Simulation summary

Hf2VTe6 (space group P-1, triclinic); PBEsol+DMFT; largest lasting magnetic moment of any d shell in the paramagnetic regime 1.908 μB; maximum equal-time d-shell moment 2.456 μB
ZrTa3Ir4Si4 (space group Pm, monoclinic), neutral Ta-site vacancy (next to 6 Ir, 5 Si, 2 Ta and 2 Zr), 24-atom supercell, referenced to the pure elements; PET-MAD-S 1.6 (machine-learned potential); formation enthalpy 2.72 eV